vacuum-separated Hf₀.₅Zr₀.₅O₂ (101) slab containing 8 cation planes and constructed from the non-centrosymmetric orthorhombic structure (space group Pca2_1), polar axis c, Hf and Zr in alternate planes, 1×2 cell, with 3 × (OH⁻ added on the positive face and H⁺ added on the negative face) per 74 Å² cell; r²SCAN+rVV10 (remark: not checked against measurements; sensitive to the arrangement of H; the k-mesh can miss a band edge); ionization energy at the positive polar face 6.19 eV; IP (P⁻ surface) 5.17 eV; electron affinity of the positive polar surface 2.60 eV; EA of the negatively polarized surface 1.58 eV; theoretical energy gap (counting any surface states) 3.59 eV
free-standing (001) slab of monoclinic (P21/c) HfO₂ with 6 cation layers, with 2 NH3 taken up on each face per 26 Å² cell; HSE06 on r²SCAN+rVV10 geometries (remark: not checked against measurements; sensitive to the arrangement of H; the k-mesh can miss a band edge); ionization energy averaged over both surfaces 4.98 eV
free-standing (010) slab of monoclinic (P21/c) ZrO₂ with 5 cation layers, bare; r²SCAN+rVV10 (remark: the same calculation in HSE06 missed its lab check; it may have no barrier to the lower form; only metastable; the k-mesh can miss a band edge); depth of the bulk valence band maximum below the higher of the two surface vacuum levels 8.10 eV; ionization energy (IE) from the bulk VBM to the lower of the two faces' vacuum levels 7.95 eV